{"compound": "amorphous SiO2 with 4.1 OH per nm²", "system": "etch step (*O)2SiF(OH) + HF(g) + H2O(g) → (*O)2SiF2 + H2O(g) + H2O(g) (HF replacing OH, with H2O as the proton's relay), at a site where one Si atom starts bonded to F at 1.59, O at 1.59, O at 1.61, O at 1.63 Å, 1.45 nm² cell", "method": "r²SCAN+rVV10", "remark": "one patch of a glass that a learned potential made; one site of one small amorphous model; the reference surface relaxed to a lower form; the surface is metastable, as it has a lower form", "ZPE correction to the co-adsorption energy of the two molecules in the pre-reaction state [eV]": 0.20, "ΔZPE of reaction (separated reactants → separated products) [eV]": 0.01}
{"compound": "H-Si(111) surface with each top Si atom singly terminated", "system": "etch step (*Si)SiI3 + HF(g) + H2O(g) → *SiH + H2O(g) + SiI3F(g) (HF breaking the last Si-Si back bond, with H2O as the proton's relay), computational cell spanning 1.15 nm² in the surface plane", "method": "r²SCAN+rVV10", "change in zero-point energy on co-adsorption of the two molecules before they react [eV]": 0.14, "ΔZPE of reaction (isolated reactants to isolated products) [eV]": 0.02}